| compound | symmetry | case | functional | ΔEf [eV atom⁻¹] | measured |
|---|---|---|---|---|---|
| Mg₂YLi | No. 225 | - | DFT-r2SCAN | 0.02 | - |
| AlMn₂Li | No. 216 | - | DFT-r2SCAN | -0.17 | - |
| MnRbTe₂ | No. 119 | - | r²SCAN+rVV10 | -0.73 | - |
| Ni₆MnGe₆ | No. 191 | - | DFT-r2SCAN | -0.21 | - |
| Co₂TlSbO₆ | No. 188 | no spin | DFT-r2SCAN | -1.33 | - |
| PtKRbC₂ | No. 164 | - | r²SCAN+rVV10 | -0.13 | - |
| ThRb₂F₆ | No. 189 | - | r²SCAN0 | -3.97 | - |
| Li3Hg2Re3O12 | I-4m2 | - | DFT-r2SCAN | -1.76 | - |
| TlRbGeO₄ | No. 82 | - | DFT-HSE06 | -1.31 | - |
| Y2MgS4 | Cmc21 | - | DFT-r2SCAN | -2.18 | - |
| CuCs₂O₂ | No. 72 | - | DFT-r2SCAN | -1.03 | - |
| Tl₆PoO₁₂ | No. 148 | - | DFT-r2SCAN | -0.78 | - |
| CdCl₂ | No. 166 | - | HSE06+D3 | -1.30 | formation enthalpy = -92.149 kcal/mol, or -1.332 eV/atom (298 K) |
| SnKAs | No. 62 | - | r²SCAN+rVV10 | -0.43 | - |
| delafossite LaCuO2 | R-3m | - | r²SCAN+rVV10 | -2.50 | - |
| vacancy-ordered double perovskite PtRb₂Cl₆ | No. 225 | - | DFT-r2SCAN | -1.49 | formation enthalpy = -1245.6 kJ/mol, or -1.4344 eV/atom (298 K) |
| Sc9Ir4Ge | P63/mmc | - | DFT-r2SCAN | -0.77 | - |
| TiTa2MoP4 | Pmm2 | - | r²SCAN+rVV10 | -1.00 | - |
| Be₂Ni₂CoTm | No. 65 | - | DFT-PBE | -0.43 | - |
| C₄H₁₀O₃Se₃ | No. 1 | - | r²SCAN+D4 | -0.27 | - |
| LuSF | No. 63 | - | DFT-PBE | -2.89 | - |
| LiGeReO₆ | No. 149 | - | DFT-r2SCAN | -1.72 | - |
| TiCl3 | C2/m | no spin | DFT-PBE | -1.64 | TiCl3 (BiI3 type, R-3): formation enthalpy = -172.5 kcal/mol (298 K) |
| Os₃CoLa₂B₄ | No. 5 | - | DFT-r2SCAN | -0.49 | - |